We ran PBEsol on orthorhombic CuPt2Rh [Pmmm, no. 47] (remark: without LO-TO splitting) and found that its maximum zone-center phonon frequency (no LO-TO splitting) is 223 cm-1.

When Sc2HfIr2 [P-3m1] (+2.25% uniaxial strain along [11-20], other dimensions held) is calculated with PBEsol (remark: without LO-TO splitting), the maximum zone-center phonon frequency (no LO-TO splitting) is 249 cm-1.

When SrCaPd2Ga2 [P-3m1] (on the lattice of SrCaAu2Ga2) is calculated with r2SCAN (remark: without LO-TO splitting), the maximum zone-center phonon frequency (no LO-TO splitting) is 205 cm-1.

When trigonal Pt2S4Se2Sn [P3m1, no. 156] (+3% strain applied along the [1-100] axis) is calculated with r2SCAN+D3(BJ) (remark: without LO-TO splitting), the maximum zone-center phonon frequency (no LO-TO splitting) is 337 cm-1.

We ran r2SCAN on trigonal Be3Cd3S5Se [P3m1, no. 156] (remark: without LO-TO splitting) and found that its maximum zone-center phonon frequency (no LO-TO splitting) is 621 cm-1.

We ran PBEsol on BeZn2Te3 [P3m1] (at 1.5 GPa) (remark: without LO-TO splitting) and found that its maximum zone-center phonon frequency (no LO-TO splitting) is 481 cm-1.

When tetragonal Au2IrMg3 [P4/mmm, no. 123] is calculated with MACE-MPA-0 (machine-learned potential) (remark: without LO-TO splitting), the maximum zone-center phonon frequency (no LO-TO splitting) is 289 cm-1.

When orthorhombic AlLaSe2 [Pmn2_1, no. 31] is calculated with PET-OMat-S (machine-learned potential) (remark: without LO-TO splitting), the maximum zone-center phonon frequency (no LO-TO splitting) is 318 cm-1.

We ran PBEsol on cubic SiV3 (under uniaxial strain of -3% in the [110] direction, other dimensions fixed) (remark: without LO-TO splitting) and found that its maximum zone-center phonon frequency (no LO-TO splitting) is 388 cm-1.

We ran PBEsol on orthorhombic BeHg3S2Se2 [Fmm2, no. 42] (remark: without LO-TO splitting) and found that its maximum zone-center phonon frequency (no LO-TO splitting) is 522 cm-1.

We ran PET-MAD-S 1.6 (machine-learned potential) on monoclinic AgCuGeS2Te [Cm, no. 8] (+3% biaxial strain parallel to (010)) (remark: without LO-TO splitting) and found that its maximum zone-center phonon frequency (no LO-TO splitting) is 340 cm-1.

We ran PBEsol on tetragonal O4PtTe [I-4, no. 82] (remark: without LO-TO splitting) and found that its maximum zone-center phonon frequency (no LO-TO splitting) is 581 cm-1.